Formula	Space group	Case	Theory	Remark	me* [mₑ]
BaSr3SeTe3	#38	+2% biaxial strain in the (010) plane	r²SCAN	doubtful	0.39
BiPO4	I41/a	-	r²SCAN	-	0.64